Computed values

rMS-RPBEl run on AgCuAl2O4 in P-6m2 finished: theoretical electronic band gap = 1.13 eV